Ag2WO4 (space group Fd-3m) (on the lattice of Na2WO4) was studied in DFT-PBEsol, where its avg. NN distance rNN equals 1.965 angstrom and its Ag-site bond length averaged over the 6 nearest neighbours equals 2.389 angstrom.

Within DFT-PBE, Zr6GaSn intermetallic (space group P-6m2) ((0001)-plane biaxial strain: -3%, cell clamped out of plane) is found to have an avg. NN distance rNN of 2.987 angstrom, a minimum first-shell distance around Ga of 3.019 angstrom and a largest Ga–ligand distance in the first coordination shell of 3.084 angstrom.

A-type Y2O3 (space group P-3m1) (+1.5% shear strain between [11-20] and [0001]) was studied in DFT-PBEsol, where its avg. NN distance rNN equals 2.253 angstrom, its minimum first-shell distance around O equals 2.185 angstrom and its largest O–ligand distance in the first coordination shell equals 2.568 angstrom.

As2CO5 (space group Imm2) (on the lattice of Sb2CO5) was studied in PBE+D3(BJ), where its avg. NN distance rNN equals 1.679 angstrom and its avg. 1NN shell distance (As site) equals 2.260 angstrom.

Ag2Te (space group Fm-3m) (on the lattice of K2Te) was studied in DFT-PBE, where its avg. NN distance rNN equals 3.567 angstrom and its Ag-site bond length averaged over the 4 nearest neighbours equals 3.567 angstrom.

the potassium bismuth niobium oxide K2BiNbO6 (space group P4/mmm) (fixed K2TaNbO6 cell) was studied in DFT-PBEsol, where its avg. NN distance rNN equals 2.126 angstrom and its Bi-site bond length averaged over the 6 nearest neighbours equals 2.014 angstrom.

Within DFT (LDA), the tantalum tungsten carbide Ta3WC4 (space group C2/c) (+1.6% [100] uniaxial strain, lateral dimensions fixed) is found to have an avg. NN distance rNN of 2.189 angstrom, a minimum first-shell distance around Ta of 2.188 angstrom and a largest Ta–ligand distance in the first coordination shell of 2.241 angstrom.

the potassium tantalum niobium oxide K2TaNbO6 (space group P4/mmm) (+4.5% [100] uniaxial strain, lateral dimensions fixed) was studied in DFT (LDA), where its avg. NN distance rNN equals 2.157 angstrom, its minimum first-shell distance around O equals 1.976 angstrom and its largest O–ligand distance in the first coordination shell equals 2.065 angstrom.